First-principles data

PrFeB4 in Pbam was studied in DFT (r2SCAN) (remark: 4f levels left out), where its calculated bandgap equals 0.0 eV.
Within DFT (r2SCAN), NaLuO2 in C2/c is found to have a ρ of 7.42 g/cm³, an E_compound − E_competing phases of -142 meV atom⁻¹ and an atomization energy per atom of 5.83 eV per atom.